Calculated properties

Within r²SCAN+U, Li3Ni(BO3)2 (P-1) is found to have a net moment of 0.00 μB/atom.
Within r2SCAN, HfTi2TaN4 (P2/m, No. 10) is found to have a unscreened plasma energy of free electrons of 7.91 eV, a least unscreened plasma energy over polarisations of 7.44 eV, a lowest plasmon of 15.64 eV, a plasmonic quality −ε1/ε2 at 633 nm of 4.3, a sunlight absorbed by an opaque piece of 16 % and a daylight through a 10 nm film of 56 %.